{"compound": "N2 adsorbed on the clean Si-Co-Si-terminated CoSi2(111) surface", "system": "molecular adsorption, coverage 0.91 nm⁻²", "method": "rev-vdW-DF2", "remark": "not checked against measurements", "ΔE_ads (negative means binding) [eV]": -0.34}
{"compound": "Pt ad-cluster of 5 atoms on Ir(111)", "system": "not reacted with the substrate", "method": "DFT-PBEsol", "remark": "the same calculation in r2SCAN+rVV10 missed its lab check; a larger cell may hold a lower, longer shape", "energy of the heaped or upright form less the flat-lying form [eV]": 0.88}
{"compound": "beta-Si3N4 (0001) (clean surface)", "system": "N atom (in C9H24HfN3; bonded to 2 C and Hf, and to Si of the surface; N-C 1.50 to 1.51 Å, N-Hf 2.21 Å, N-surface Si 1.96 Å) of the adsorbed product of the step Hf(NEtMe)4 → Hf(NEtMe)3* + NEtMe*, coverage 0.67 × 10¹⁴ cm⁻²", "method": "r2SCAN on r2SCAN+rVV10 geometries", "remark": "the surface is metastable, as it has a lower form; the product may have lower forms", "ground-state q_Bader(N) [e]": -1.43, "Bader charge on core-ionised N, counting the hole's positive charge [e]": -1.29, "gain in QTAIM electron population of the adsorbate due to the core hole (exaggerates the charge transfer)": 0.23}
{"compound": "free pair of neutral sulfur and manganese atoms", "system": "lowest electronic state found, relative to the separated-atom limit", "method": "scalar-relativistic CCSD(T)", "remark": "not checked against measurements", "E_int at R = 0.5 Å [eV]": 815.5, "E_int at R = 0.6 Å [eV]": 476.8, "E_int at R = 0.7 Å [eV]": 286.2, "E_int at R = 0.8 Å [eV]": 167.2, "E_int at R = 0.9 Å [eV]": 99.52, "E_int at R = 1 Å [eV]": 62.12}
{"compound": "a free-standing (001) film of 6 cation layers cut from polar orthorhombic (Pca21) ZrO2", "system": "polar axis c, with 2 H2O taken up on each face and 1 × (H⁺ taken off on the positive face and H⁺ added on the negative face) per 27 Å² cell", "method": "r2SCAN+rVV10", "remark": "not checked against measurements; rough, as the bare film leaves this phase", "change in total energy per cell when the adsorbate-free film takes up H2O (negative if stabilizing) [eV]": -6.940}
{"compound": "hydrogenated amorphous silicon nitride (SiN:H) with 20% H (modelled as Si44N62H26)", "system": "reaction Si-H + HBr → Si-Br + H2 of one molecule with one Si-H bond, at one 1.48 Å bond picked as typical, with the attacked Si bonded to 2 H and 2 N, and the leaving H to 1 Si", "method": "rev-vdW-DF2 on r2SCAN+rVV10 geometries", "remark": "the same calculation in r2SCAN+rVV10 missed its lab check on reaction energies; the glass is a bond-switching model", "ΔE_rxn (vs. free molecule + empty glass, by-product removed to the gas phase, negative = favourable) [eV]": -0.15}
{"compound": "amorphous In2O3", "system": "O atom (of a hydroxyl; neighbours In at 2.17 Å (which has 6 O), In at 2.35 Å (6 O); H at 0.995 Å; 0.99 Å from the defect) at interstitial H (charge +1; as a hydroxyl; nearest metals In at 2.4 Å, In at 2.4 Å, In at 2.8 Å, In at 2.9 Å and In at 3.3 Å)", "method": "LAK ΔSCF on r2SCAN geometries", "remark": "a learned potential made the glass; without the cell's charged background, about 0.2 eV higher per unit of positive charge", "XPS chemical shift ΔE_b of the O 1s level relative to its mean in the defect-free film [eV]": 1.06}
{"compound": "interstitially incorporated Na in amorphous TiSi2O6", "system": "E_F = E_g/2 above the VBM", "method": "DD-PBE0 on r2SCAN geometries", "remark": "not checked against measurements; a learned potential made the glass", "energetically favoured charge state [e]": 1}
{"compound": "amorphous SiO2 with 4.1 Si-CH3 per nm²", "system": "etch step (*O)3Si(CH3) + HF(g) + HF(g) → (*O)2SiF(CH3) + *OH + HF(g) (HF breaking the Si-O back bond, with a second HF as the proton's relay), at the Si that starts bonded to O at 1.61, O at 1.64, O at 1.66 and C at 1.84 Å, whose 1.66 Å bond breaks, 1.45 nm² cell", "method": "r2SCAN+rVV10", "remark": "one patch of a glass that a learned potential made; one site of one small amorphous model", "zero-point energy correction to the barrier relative to the adsorbed reactant [eV]": -0.04, "ΔZPE (separated reactants → TS) [eV]": 0.10, "zero-point correction ΔE_ZPE to the adsorption energy of the co-adsorbed reactant pair [eV]": 0.14}
{"compound": "nickel monosilicide", "space_group": "Pnma", "system": "MnP-type cell with c > a > b, [010] shear loading on (100), otherwise stress-free", "method": "DFT-r2SCAN", "lowest phonon frequency on a small supercell's q-grid at shear strain γ = 10.5% (zone-center acoustic modes omitted, negative for an unstable mode) [THz]": 3.39}
{"compound": "O vacancy near the interface of orthorhombic Hf0.5Zr0.5O2(100) on amorphous SiO2", "system": "0.3 Å into the orthorhombic Hf0.5Zr0.5O2 from interface 1, total charge +1, reaction: H in the O vacancy → the vacancy + H on a nearby anion", "method": "r2SCAN + harmonic transition-state theory", "remark": "one path at one site in one model; only H's modes are counted; no tunnelling; not checked against measurements", "forward H/D kinetic isotope effect at 125 °C": 2.6, "forward H/D kinetic isotope effect at 400 °C": 1.9, "kinetic isotope effect on the reverse rate constant, k_H/k_D, at 125 °C": 4.8, "kinetic isotope effect on the reverse rate constant, k_H/k_D, at 400 °C": 2.7}
{"compound": "gaseous SnF2Br⁺", "system": "singlet, cation of: bromodifluorotin", "method": "ωB97X-D3(BJ)", "r(Sn-F) (center to ligand) [Å]": 1.849, "tin–bromine distance [Å]": 2.332, "bond angle ∠(Br–Sn–F) [°]": 125, "F–Sn–F angle [°]": 110}
{"compound": "clean Ru(0001)", "system": "reaction HfI4 → HfI3* + I* at a full inhibitor layer of 3-hexyne (bound by hexyne → C6H9* + ½ H2; 3.2 per nm²), less one molecule per cell,, 1.57 nm² supercell, gas pressure 10 Pa", "method": "transition-state theory on optB88-vdW//r2SCAN+rVV10", "remark": "not checked against measurements; from a constrained structure, not a true saddle; the inhibitors move aside, over an unknown barrier; the rate leaves out the wait in a deeper state, so may be far too fast; the top may be a constrained point on the way into the layer; with estimated vibrations", "common logarithm of the forward reaction rate coefficient (per second, from the adsorbed state) at 250 °C": 8.5}
{"compound": "Si at the Σ7 (321)[-111] symmetric tilt grain boundary in bcc Mo", "system": "1 solute atom per 0.93 nm²", "method": "DFT-PBEsol", "remark": "the same calculation in r2SCAN missed its lab check", "energy change on moving the solute from a substitutional site in bulk Mo to the most stable segregation site [eV]": -0.92}
{"compound": "inward diffusion of O at the Ru/Si-terminated CsCl-type RuSi(110) surface", "system": "O at 1.4 at./nm², from its strongest binding site on the surface to its strongest within 2.15 Å below it", "method": "BEEF-vdW on rescaled rev-vdW-DF2 geometries", "remark": "not checked against measurements", "overall activation energy (no ZPE) [eV]": 3.43}
{"compound": "the gas-phase reaction Hdmap → CH3N(CH3)CH2CHCH2 + H2O", "system": "Hdmap: 1-dimethylamino-2-propanol", "method": "ωB97M-V//PBE0-D3(BJ)", "remark": "not checked against measurements", "ΔH_298K of reaction [kJ/mol]": 67.7}
{"compound": "indium gallium zinc oxide", "space_group": "R3m", "system": "rhodium on the indium site (Rh_In)", "method": "DFT-HSE06", "0–0 transition energy for electron capture starting from charge state +1 [eV]": 1.89, "structural relaxation energy after a defect of charge +1 captures an electron [eV]": 0.73, "mean energy of the phonons coupled to electron capture by a center of charge +1 [meV]": 67, "S (Huang–Rhys, lower bound) for e⁻ capture at q = +1": 11.0, "classical nonradiative multiphonon (NMP) barrier for electron capture in charge state +1 [eV]": 0.46, "E_em (radiative e⁻ capture, initial charge +1) [eV]": 1.16}
{"compound": "the reaction MoOCl4* + Si* → MoOCl3* + SiCl* on Si-terminated tetragonal MoSi2(112)", "method": "RPBE//rev-vdW-DF2", "remark": "this method puts whole depositions too far uphill; the surface itself rearranges", "reaction energy E_rxn, non-interacting separate adsorbates [eV]": -0.47}
{"compound": "D023 Pd3Tl", "system": "r²SCAN geometry", "method": "LAK + Boltzmann transport with a constant mean free path", "remark": "not checked against measurements", "transverse orbital magnetoresistance Δρ/ρ at Bλ = 100 T nm (averaged over three axes) [%]": 3.5, "transverse orbital magnetoresistance Δρ/ρ at Bλ = 1000 T nm (averaged over three axes) [%]": 99, "three-axis-averaged longitudinal orbital magnetoresistance at Bλ = 100 T·nm [%]": 2.1, "three-axis-averaged longitudinal orbital magnetoresistance at Bλ = 1000 T·nm [%]": 58}
{"compound": "rhodium aluminide", "space_group": "Pm-3m", "system": "unsupported (110) film with a thickness of 0.63 nm, made, 3 layers of atoms, upper face decorated with ordered hydrogen adatoms at an areal density of 8 nm⁻²", "method": "DFT-r2SCAN", "Fermi-level DOS normalized per conductor atom [states/(eV atom)]": 0.414}
{"compound": "SiGe (F-43m) at a substitutional B doping level of 8.7×10²⁰ cm⁻³ (Si-site dopant fraction x = 3.7%)", "system": "long-range-ordered alloy, regularly spaced neutral dopants, constrained to the pristine r2SCAN cell, no SO coupling", "method": "DFT-r2SCAN", "remark": "the same calculation in HSE06 missed its lab check", "theoretical doping-induced band gap change between the host-like band edges [eV]": -0.016}
{"compound": "Ga0.75Sc0.25N with 4.17% cation-site In doping in the layered-hexagonal (h-BN-type) phase, layers held planar", "system": "unstressed, disorder represented by a single Ga34Sc12In2N48 quasirandom cell", "method": "DFT (LDA)", "remark": "not checked against measurements", "relative energy with respect to the wurtzite phase [meV per formula unit]": 250.8}
{"compound": "oxygen vacancy in 3:1:1 amorphous In-Ga-Zn oxide (In:Ga:Zn cation ratio)", "system": "independent structural model 8 with 168 atoms", "method": "HSE06 (relaxed in HSE06)", "remark": "a learned potential made the glass; not checked against measurements; the RPA puts such levels lower in energy", "+2/0 transition level depth below the conduction band edge, from the global-minimum site of each charge state [eV]": -0.65}
{"compound": "amorphous HfO2 with 6.7 OH per nm²", "system": "bis(ethylcyclopentadienyl)ruthenium adsorbed on a full inhibitor layer of ethanol (bound by EtOH + OH* → C2H5O* + H2O; 5.9 per nm²), less one molecule per cell,, 1.19 nm² cell, gas at 10 Pa", "method": "transition-state theory on HSE06-D3(BJ)//r2SCAN+rVV10", "remark": "not checked against measurements; one patch of a glass that a learned potential made; with estimated vibrations", "lg θ_eq for molecular adsorption at 250 °C, with no reactions considered": -5.8}